CdZn2O3 (R3), N substituting for O (site 2 of 4), 4.17% N / mBJ / total spin moment m_s of the cell 1 μB / max. atomic spin moment m_s 0.474 μB
Ti2Co3Al3 (R3m, no. 160) / GGA-PBEsol / volume per atom 14 Å³/atom